Simulation summary

Compound; Space group; Functional; N(E) within ~0.2 eV of E_F [states/eV per atom]
Ti3TaN; Pm-3m; SG4; 0.564